First-principles data

compound, case, functional, remark, result
amorphous phase of InGaZnO₄ (270 K/ps quench), "Zn atom (bonded to 4 O; 2.51 Å from the defect) at interstitial H (charge -1; as a hydroxyl; nearest metals Zn at 2.4 Å, Zn at 2.5 Å, Ga at 2.5 Å, Zn at 2.9 Å and Zn at 3.1 Å)", r2SCAN, "such values missed their lab check; a learned potential made the glass; metals trap two of the electrons, and in HSE06 such forms are almost never as stable as charge +1", ⁶⁷Zn NQCC (C_Q) 20.2 MHz; asymmetry parameter of the nuclear quadrupole interaction 0.63
amorphous InGaZnO_x (In/Ga/Zn molar ratio 1/1/2), "Zn atom (bonded to 5 O at 2.00 to 2.27 Å), defect-free, quenched sample 4", LAK on r2SCAN geometries, such values missed their lab check; a learned potential made the glass, ⁶⁷Zn NQCC (C_Q) -13.2 MHz
amorphous InGaZnO_x (In/Ga/Zn molar ratio 1/3/6), "Zn atom (bonded to 3 O; 2.47 Å from the defect) at interstitial H (charge +1; as a hydroxyl; nearest metals Zn at 2.4 Å, Zn at 2.5 Å, Zn at 2.5 Å, Zn at 2.6 Å and Ga at 2.8 Å)", HSE06 on r2SCAN geometries, such values missed their lab check; a learned potential made the glass, ⁶⁷Zn NQCC (C_Q) 51.9 MHz